Computed values

crystal  symmetry  system  theory  remark  result
rhombohedral GeSb2Se4  R-3m, No. 166  -  r2SCAN+SOC  The undoped crystal's own electrons and holes change the coefficient by 10 μV/K or more up to 10¹⁹ per cm³ at 600 K and up to 10¹⁹ at 900 K, and the second set's often at heavier doping and lower temperature too. Those values hang on the gap, and on giving electrons and holes the same relaxation time. r2SCAN usually makes a gap too narrow. HSE06 gives these bands a gap of 0.30 eV  intrinsic carrier conc. (T = 300 K) 4.2e+16 per cm³; intrinsic carrier conc. (T = 600 K) 1.3e+18 per cm³; intrinsic carrier conc. (T = 900 K) 7.5e+18 per cm³
BaHBr  P4/nmm  electrons  r2SCAN+SOC  -  900 K Seebeck coefficient when doped to 1e+18 carriers per cubic centimeter -557 uV/K; 900 K Seebeck coefficient when doped to 1e+19 carriers per cubic centimeter -360 uV/K; 900 K Seebeck coefficient when doped to 1e+20 carriers per cubic centimeter -175 uV/K